rev-vdW-DF2 predicts that the band of the rock of CH3 bonded to Si (the highest in wavenumber of 3 such; 2 modes per cell) at the reacting site after the step O-H* + SiMe3(NMe2) → O-SiMe2(NMe2)* + CH4 on amorphous SiO₂ with 4.1 OH/nm² (1.5 nm² supercell) (remark: such values missed their lab check in r2SCAN+rVV10; one small patch, and a learned potential made the glass; the product may have lower forms) has a mean harmonic wavenumber weighted by IR intensity of 820 1/cm.